When CaPtSi2 [Cmcm] is calculated with DFT (r2SCAN), the calculated energy band gap is 0.00 eV.